First-principles data

Compound & Symmetry & Functional & ε′(633 nm) & Absorptive part ε$_2$ of the complex permittivity for 633 nm light \\
\hline
Sr2CaYTe4 & P2/m & r2SCAN+rVV10 & 4.4 & 0.76 \\
Ti$_4$PdSi & P4/mcc & DFT (r2SCAN) & -2.3 & 19 \\
Ti2CoZn2 & I4/mmm & DFT (r2SCAN) & 3.4 & 23 \\
Pt9In2Bi & P4/mmm & DFT (r2SCAN) & -0.99 & 41 \\